* Zn2Mg5O7 [C2/m]: DFT (PBE) E_f -2.32 eV per atom
* Si5CGe4 [Imm2], (100)-oriented surface, 5.6 Å film: DFT (PBE) work function 4.53 eV
* B20 CoGe [P213], neutral Ge-on-Co antisite, 32-atom cell, Co-rich: DFT (PBEsol) (remark: doubtful) E_form 4.14 eV
* wurtzite ZnS [P63mc], (10-10) surface, 13.1 Å film: WC electron affinity 3.51 eV; vs experiment: ZnS (phase not stated): electron affinity = 3.9 eV (300 K)
* GaLuO3 [R3c]: MACE-MPA-0 (machine-learned potential) bulk elastic modulus 151 GPa
* AlFe [Pm-3m], (110)-oriented surface, 8.0 Å film: DFT (LDA) average DOS within approximately ±0.2 eV of the Fermi level 1.108 states/eV per atom, spin polarisation in the vicinity of the Fermi level -60.07 %, largest atomic spin magnetic moment 1.725 μ_B
* InGa2As3 [P3m1], Si substituting for Ga (site 2 of 2), 1 in 8: DFT (PBE) a 4.186 angstrom, cell length c 10.21 angstrom, average distance from the dopant site to its 4 nearest neighbors 2.463 angstrom, relative change in volume per atom 0.332 %
* BaH2 [Pnma], (100)-oriented surface, 9.9 Å film: DFT (PBEsol) surface energy 0.44 J/m2
* H3OF [Pnma], sheet, 2 layers: HSE06@PBE calculated VBM–CBM gap 9.12 eV
* NiPtGe [Pmmn], (100)-oriented surface, 9.8 Å film: DFT (PBE) (remark: doubtful: it includes the strain energy of another functional's geometry) surface energy 1.03 J/m2
* MoCaO4, (001) film, about 8 Å thick, with S for the outermost O: DFT (PBE) electron affinity 4.99 eV
* Co7Fe9 [Pm-3m], Ru at the Fe position (next to 8 Fe), 5.56% Ru: DFT (PBEsol) a 5.620 angstrom, average distance from the dopant site to its 8 nearest neighbors 2.479 angstrom, relative change in volume per atom 0.983 %